First-principles data

Task: estimate the r²SCAN+rVV10 result for Ga2TeSeS (#9).
Answer: one-dimensional rms displacement of Ga atoms at 0 K 0.045 Å, one-dimensional rms displacement of Te atoms at 0 K 0.040 Å, one-dimensional rms displacement of Se atoms at 0 K 0.051 Å and one-dimensional rms displacement of S atoms at 0 K 0.053 Å

Q: What does DFT-r2SCAN give for YAgTe2O8 (#82)?
A: The one-dimensional rms displacement of Ag atoms at 0 K is 0.042 Å, the one-dimensional rms displacement of Y atoms at 0 K is 0.037 Å, the one-dimensional rms displacement of Te atoms at 0 K is 0.034 Å and the one-dimensional rms displacement of O atoms at 0 K is 0.061 Å.